- K3BAs2 (C2/c), interstitial K, in the growth that favours it most: r2SCAN+rVV10 with HSE06 band edges defect formation energy E^f for a mid-gap Fermi level 0.79 eV